DFT results

## monoclinic HfO2, Sc_{Hf}-Al_{Hf} pair, charge -1, spin 1/2, about C1 symmetry, nucleus: Hf with 7 O at 2.04 to 2.25 Å, 6.7 Å from the atom with the most spin
r2SCAN on HSE06 geometries results
remark: this charge is never the stable one
net spin on the atom (in its Voronoi cell): 0.000 electrons